Calculated properties

r2SCAN ΔSCF on r2SCAN+rVV10 geometries run on ZnO(0001) (wurtzite, hydroxylated, 5.6 bridging OH/nm²), surface Zn atom (bonded to 3 O, and to S of the adsorbate; 1.4 Å below the adsorbate-free surface's top heavy atom) beside intact adsorbed H2S, coverage 0.92 × 10¹⁴ cm⁻² (remark: its lab check passed, but had no case like this; the slab has an unscreened polarization field; at best metastable, as a reacted form is lower; a bond of the surface opens) finished: final-state (screening) part of the Zn 2p3/2 shift (relative to the substrate's own line) = -0.07 eV